First-principles data

Calculations on Pu4MoO10 (R-3m) with DFT-r2SCAN yield an ab-plane effective electron mass of 9.3 m_e.